Calculated properties

With DFT-PBEsol, we obtain for the band of the O-H stretch of OH bonded to Si (the higher in wavenumber of 2 such; 2 modes per cell) at the reacting site after the step Hf-O-H* + HfCl4 → Hf-O-HfCl3* + HCl (earlier: HfCl4 binds at O-H and loses Cl as HCl, then H2O replaces the grafted group's Cl with OH, releasing HCl (three times)) on (101) surface of α-cristobalite SiO2 with 4.9 Q³ silanols/nm² (A_cell = 1.6 nm²) (remark: not checked against measurements; the product may have lower forms) an IR band intensity per simulation cell (electric field along the surface normal) of 14 km/mol.
With r2SCAN with semicore states, we obtain for a Zn atom (bonded to 4 O at 1.90 to 2.22 Å) in amorphous InGaZnO4 with a low mass density of 5.24 g cm⁻³ (pristine, quenched model 7) (remark: such values missed their lab check; a learned potential made the glass) a ⁶⁷Zn C_Q of 31.3 MHz.
With detailed balance with unit sticking on rev-vdW-DF2, we obtain for SiH2I2 on the (111) surface of copper (remark: this method missed its lab check on binding energies; an adsorbate has partly split; some starts fell apart, so it may be short-lived) a log10(kd/s⁻¹) for desorption at 200 °C of -5.4, a log10(kd/s⁻¹) for desorption at 300 °C of -1.7 and a log10(kd/s⁻¹) for desorption at 400 °C of 0.9.
Calculations on an In atom (with a share of the trapped electrons; neighbours O at 2.03, 2.10 and 2.16 Å; nearest metal Zn at 2.67 Å; 1.83 Å from the defect) at an O vacancy (charge 0; the missing O was bonded to 3 In and 1 Zn; nearest metals Zn at 1.7 Å, In at 1.8 Å, In at 2.2 Å, In at 2.6 Å and Zn at 3.5 Å) in amorphous mixed oxide of indium, gallium and zinc in the atomic proportions 2:1:1 with DFT-r2SCAN (remark: not checked against measurements; a learned potential made the glass; with the core hole its sign may differ) yield an initial-state ΔBE(In 1s) vs. the In mean in the defect-free film of 0.17 eV and an initial-state In 1s core-level binding energy shift relative to the same atom in the defect-free structure of 0.20 eV.
Calculations on an isolated neutral Sr–Hg atom pair (lowest state identified, spin-unrestricted SCF) with scalar-relativistic r2SCAN yield a mean-square total spin ⟨S²⟩ at a distance of 2.4 Å of 2.01, a mean-square total spin ⟨S²⟩ at a distance of 2.6 Å of 0.00, a mean-square total spin ⟨S²⟩ at a distance of 2.8 Å of 0.00, a mean-square total spin ⟨S²⟩ at a distance of 3 Å of 0.00, a mean-square total spin ⟨S²⟩ at a distance of 3.25 Å of 0.00 and a mean-square total spin ⟨S²⟩ at a distance of 3.5 Å of 0.00.
With PBEsol ΔSCF on r2SCAN+rVV10 geometries, we obtain for a P atom (bonded to 3 H, and to Mo of the surface) of intact adsorbed PH3 on Mo(110)-(2×1)-O (θ = 1/2, 3-fold hollow sites) (surface coverage 0.89 nm⁻²) (remark: not checked against measurements) a P 2p3/2 BE shift from P with 3 bonded H neighbors in PH3 vapor (WF of the adsorbate-free surface added) of -1.18 eV.
Calculations on the gas-phase reaction IrH(PF3)4 → IrH(PF3)3 + PF3 with a collision-limit estimate on PBE0-D3(BJ) (remark: not checked against measurements) yield an upper limit of log10 k∞ (k∞ in s⁻¹) at 200 °C of 0.9, an upper limit of log10 k∞ (k∞ in s⁻¹) at 300 °C of 4.3 and an upper limit of log10 k∞ (k∞ in s⁻¹) at 400 °C of 6.7.
With rev-vdW-DF2, we obtain for atomic O on the Al-terminated θ-CuAl2(001) surface (1.4 O atoms/nm², most stable site) an O vibrational frequency (lowest of three modes, frozen lattice) of 331 cm-1, a middle of the three vibrational frequencies of O (host atoms fixed) of 424 cm-1 and a frequency ν of the stiffest of the three localized O modes with the host held fixed of 464 cm-1.
Calculations on a single Pd adatom on Pt(110) with transition-state theory on PBEsol (remark: the same calculation in r2SCAN+rVV10 missed its lab check on barriers) yield a rate constant k_hop(25 °C) per path, second easiest direction of 1e-13 s⁻¹, a rate constant k_hop(100 °C) per path, second easiest direction of 1.3e-08 s⁻¹, a rate constant k_hop(250 °C) per path, second easiest direction of 0.0088 s⁻¹ and a rate constant k_hop(400 °C) per path, second easiest direction of 15 s⁻¹.
With DFT-r2SCAN, we obtain for Pca2₁ Hf0.5Zr0.5O2 with Ge on 6.25% and Ti on 6.25% of the cation sites (zero external stress, one Hf14Zr14Ge2Ti2O64 SQS supercell, one domain, index 1 for the long axis and 3 for the polar axis, pointing along P relative to fluorite) (remark: not checked against measurements; functionals disagree widely) a d33,f piezo coefficient of a clamped thin film (c-axis direction) of -13.25 pm/V.
Calculations on a Ga atom (neighbours O at 1.82, 1.89 and 1.93 Å; H at 1.56 Å; nearest metal Ga at 2.88 Å; 1.56 Å from the defect) at an O vacancy holding one H (charge +1; as H on metal; the missing O was bonded to 2 In and 2 Ga; nearest metals In at 2.2 Å, Ga at 2.4 Å, Ga at 2.4 Å, In at 2.8 Å and Ga at 3.4 Å) in amorphous InGaO_x (In/Ga = 1/1) with DFT-r2SCAN (remark: not checked against measurements; a learned potential made the glass; without the cell's charged background, about 0.2 eV higher per unit of positive charge; with the core hole its sign may differ) yield an initial-state ΔBE(Ga 1s) vs. the Ga mean in the defect-free film of -0.02 eV and an initial-state Ga 1s core-level binding energy shift relative to the same atom in the defect-free structure of -0.05 eV.
Calculations on the gas-phase dissociative ionization e⁻ + Se(OMe)2 → Se(OMe)⁺ + OCH3 + 2 e⁻ with PBE0-D3(BJ)//ωB97X-D3(BJ) (remark: not checked against measurements) yield a 0 K thermochemical limit for the reaction of 10.96 eV.
Calculations on Ru on Al's site at the antiphase boundary on (111) in Al3Sc (Pm-3m, cubic) (R = 1/2[1-10]) with PBEsol on rescaled r2SCAN geometries (VASP) (remark: not checked against measurements) yield a segregation energy at the site closest to the fault plane (negative = bound) of 0.097 eV and a segregation energy at the lowest-energy site near the fault (negative = bound) of -0.256 eV.
Calculations on H_i close to the Si(001)–HfO2 boundary (6.9 Å into the amorphous HfO2 from interface 2, the lower (001) face of Si against HfO2, bonded to 1 O at charge +1, bonded to 2 Hf at charge -1) with DFT-HSE06 (remark: one site in one model) yield a total spin magnetization in charge state +1 of 0.00 Bohr magnetons, a nearest-neighbour distance of the H atom (H–O), q = +1 of 0.999 Å and an intrinsic atomic orbital (IAO) partial charge of H in charge state +1 of 0.37 e.
With CCSD(T)//ωB97X-D3(BJ), we obtain for the gas-phase ion-pair formation e⁻ + InMe2(SiH3) → InMe2⁺ + SiH3⁻ + e⁻ (remark: not checked against measurements) a 0 K thermochemical limit for the reaction of 7.14 eV.
Calculations on the reaction SiH3CH3(g) → SiH2CH3* + H* (dissociative adsorption; SiH2CH3 goes to the Ge atom and H to the Si atom) at two neighbouring rebonded atoms at a step's foot (bare Si and bare Ge) on otherwise H-passivated Si(001)-2×1 surface with rebonded SB steps (lateral cell area of 4.73 nm²) with r2SCAN+rVV10 (remark: this method missed its lab check on barriers) yield an Ea from the adsorbed state of 0.20 eV, an apparent barrier referenced to separated reactants of -0.33 eV and a backward reaction barrier of 2.02 eV.
With DFT-HSE06, we obtain for an O vacancy near the monoclinic-HfO2(001)/amorphous-SiO2 interface (layer: amorphous SiO2, distance from interface 1: 2.0 Å, bonded atoms: 2 Si) (remark: one site in one model; a nearby site is lower; a lower state of another sort isn't counted; this method missed its lab check; includes rebonding) a mass-weighted atomic displacement on charge capture or emission, ΔQ (+2/0) of 19.1 amu^½ Å.
Calculations on Pca2₁ Hf0.5Zr0.5O2 with Gd on 3.12% and Ta on 3.12% of the cation sites (stress-free, one SQS (Hf15Zr15GdTaO64), homogeneous switching, polar layers become spacers and spacers become polar) with r2SCAN+rVV10 (remark: another path to the same state is lower; 4f levels left out) yield a VTS per cation of 35.92 Å³ and a calculated electronic band gap (at the transition state) of 4.63 eV.
Calculations on NiCp2 adsorbed on bare Ru(0001) (not dissociated, surface concentration 0.99E14 cm-2) with r2SCAN+rVV10 (remark: partly dissociated, with a bond stretched by over 18%) yield an E_def(surface) of 0.39 eV, an E(adsorbate in adsorbed geometry) − E(relaxed free adsorbate) of 4.99 eV, an E_int between the deformed adsorbate and surface of -9.21 eV and a dispersion component of the adsorption energy from the nonlocal correlation functional of -1.24 eV.
With DFT-r2SCAN, we obtain for GaN (P63mc, hexagonal) (wurtzite, [0001] tension under constant 2 GPa hydrostatic tensile stress, other stress components relaxed, stress and strain relative to the hydrostatic state) an ε_trans (⊥ load, ⊥ [2-1-10]) at ε_axial = +13.2% of -1.1 %, an ε_trans (⊥ load, ⊥ [2-1-10]) at ε_axial = +13.8% of -1.1 %, an ε_trans (⊥ load, ⊥ [2-1-10]) at ε_axial = +14.4% of -1.1 % and an ε_trans (⊥ load, ⊥ [2-1-10]) at ε_axial = +15% of -1.0 %.
With DFT-PBEsol, we obtain for Pca2₁ ZrO2 with Sr on 3.12% and W on 3.12% of the cation sites (zero external stress, one Zr30SrWO64 SQS supercell, one domain, index 1 for the long axis and 3 for the polar axis, pointing along P relative to fluorite) (remark: not checked against measurements) an elastic stiffness C44 of 78 GPa, an elastic stiffness C55 of 77 GPa and an elastic stiffness C66 of 113 GPa.
With DFT-PBEsol, we obtain for Pca2₁ Hf0.5Zr0.5O2 with Al on 3.12% and Ta on 3.12% of the cation sites (stress-free, single Hf15Zr15AlTaO64 special quasirandom structure, collective polarization reversal through the Pbcm intermediate with oxygen crossing the cation planes) (remark: the same calculation in r2SCAN+rVV10 missed its lab check; real films switch at far lower fields) a homogeneous-switching coercive field from the path's steepest slope, forward of 14.7 MV/cm and an Ec (intrinsic, max. path slope, backward) of 14.5 MV/cm.
With DFT-r2SCAN, we obtain for an iron interstitial defect in 4H-SiC (spin state with total moment 2 μB for defect charge +2 and 3 μB for defect charge +1, metastable form of the defect at charge +2) (remark: a lower electronic state was found; such values missed their lab check) a relaxation energy in charge state +2, from the equilibrium geometry of charge state +1 of 0.36 eV, a SHR in charge state +2, from the geometry of charge state +1 of 6.7, an effective mode energy in charge state +2, one-dimensional +2/+1 configuration coordinate of 47 meV, a relaxation energy in charge state +1, from the equilibrium geometry of charge state +2 of 0.37 eV, a SHR in charge state +1, from the geometry of charge state +2 of 6.9 and an effective mode energy in charge state +1, one-dimensional +2/+1 configuration coordinate of 45 meV.
Calculations on the gas-phase ion-pair formation e⁻ + Nb(NtBu)Cl3 → Nb(NtBu)Cl2⁺ + Cl⁻ + e⁻ with PBE0-D3(BJ)//ωB97X-D3(BJ) (remark: not checked against measurements) yield a 0 K thermochemical limit for the reaction of 8.58 eV.
Calculations on a Ga atom (bonded to 4 O; 3.66 Å from the defect) at an O vacancy (charge 0; the missing O was bonded to 3 Ga; nearest metals Ga at 1.4 Å, Ga at 1.6 Å, Ga at 2.1 Å, Ga at 3.0 Å and Ga at 3.4 Å) in Ga2O3 in the amorphous state with DFT-r2SCAN (remark: such values missed their lab check; a learned potential made the glass) yield a ⁷¹Ga quadrupolar coupling constant C_Q of -11.6 MHz and an electric field gradient asymmetry parameter of 0.82.
Calculations on the surface reaction Al(CH3)2Cl* + TiF4* ⟶ Al(CH3)2ClF* + TiF3* on the Al-terminated Al3Ti(110) slab with harmonic transition-state theory on RPBE//rev-vdW-DF2 (remark: only an estimate, as no saddle converged) yield a log10(k_rev/s⁻¹) at 300 °C, per site at unit coverages of 1.1.
With r2SCAN+rVV10 on r2SCAN geometries, we obtain for an extra Zn atom in densified amorphous SiO2 (charge +1, Fermi level at mid-gap, mean over cells' lowest sites) (remark: not checked against measurements; the glass is a bond-switching model) an E_sol vs. bulk Zn of 2.01 eV and a solution energy relative to a free Zn atom of 0.33 eV.
Calculations on a complex of phosphorus on the silicon site and boron on the silicon site in β-Si3N4 (charge +1, spin 1/2, about C1 symmetry, nucleus: P with 4 N at 1.65 to 1.67 Å, part of the defect, 4.1 Å from the atom with the most spin) with PBEsol on HSE06 geometries yield a local spin population from Voronoi analysis of -0.001 electrons.
With DLPNO-CCSD(T)/CBS//B3LYP-D4 plus ωB97M-V/SMD solvation, we obtain for the aqueous cleavage of the Si-O bond of SiH(SiH3)2-OH (a cluster model of silicon) by HF with H3O⁺ (3 additional explicit water molecules, 1 M preassociated etchant, associative pathway) (remark: this method missed its lab check) a maximum Gibbs energy rise from the reactants or any minimum to a later transition state at 25 °C of 53.6 kJ/mol and a log10 of the per-bond transition state theory rate in s⁻¹ at 25 °C with 1 M preformed etchant complex of 3.4.
With B3LYP-D4/C-PCM with no outer waters, we obtain for [Pd(C2H3O2)(H2O)3]⁺ dissolved in water (square planar, singlet, ligand bound by 1 carboxyl O; ligand, in any protonation state: acetate) a palladium–carboxyl oxygen bond length of 1.993 Å, a shortest Pd–O(water) distance of 2.030 Å and a d_max(Pd–OH2) of 2.073 Å.
Calculations on an O atom (bonded to 3 Zn; 3.76 Å from the defect) at an O vacancy holding two H (charge +2; as one H on metal and a hydroxyl; the missing O was bonded to 1 Ga and 3 Zn; nearest metals Ga at 1.9 Å, Zn at 1.9 Å, Zn at 2.1 Å, Zn at 2.8 Å and Zn at 3.3 Å) in amorphous GaZnO_x (Ga/Zn = 1/2) with DFT-r2SCAN (remark: not checked against measurements; a learned potential made the glass; without the cell's charged background, about 0.2 eV higher per unit of positive charge; with the core hole its sign may differ) yield an initial-state ΔBE(O 1s) vs. the O mean in the defect-free film of -0.64 eV and an initial-state O 1s core-level binding energy shift relative to the same atom in the defect-free structure of 0.00 eV.
Calculations on the gas-phase ion-pair formation e⁻ + Hf(NMe2)2(OEt) → Hf(NMe2)(OEt)⁺ + NMe2⁻ + e⁻ with PBE0-D3(BJ)//ωB97X-D3(BJ) (remark: not checked against measurements) yield a 0 K thermochemical limit for the reaction of 9.04 eV.